## Mo1 Te2 (space group #187)
LDA results
orientationally averaged effective hole mass (harmonic average): 2.099 m_0